Computed values

tetragonal CsKRb₂I₂Br₂ (I-4m2) by DFT-LDA (remark: doubtful: it includes the strain energy of another functional's geometry) → mixing energy relative to CsRb₃I₂Br₂ and CsK₃I₂Br₂ in the I4/mmm structure 3.032 meV/atom